CuAl2S4, neutral point defect V_{S} (next to 3 Cu) in a sheet, 28-atom supercell by PBE+D3 -> D(E) averaged from about 0.4 eV below to about 0.4 eV above EF 0.266 states/eV per atom
Au3Ga3Sb2 (Pmm2, No. 25) by GGA-PBE -> D(E) averaged from about 0.4 eV below to about 0.4 eV above EF 0.376 states/eV per atom